rVV10 run on C₁₈H₈N₄O₂ (C2/m, No. 12), P = 1 GPa (remark: without LO-TO splitting) finished: top optical phonon = 3113 cm-1
PBEsol run on SrCa3Ir2Ag2N2 (Fmmm) (remark: without LO-TO splitting) finished: top optical phonon = 919 cm-1